[rev-vdW-DF2] α-cristobalite SiO₂(101) with a single-silanol density of 4.9 nm⁻², band of the symmetric Si-C stretch of CH3 bonded to Si (mixed with the symmetric Si-O stretch of O bonded to two Si; one mode per cell) at the reacting site before the step O-SiMe3* + GaMe3 → O-GaMe2* + SiMe4 (earlier: SiMe3(NMe2) binds at O-H and loses NMe2 as HNMe2), simulation cell of 1.6 nm²: mean length of the stretching bonds = 1.871 Å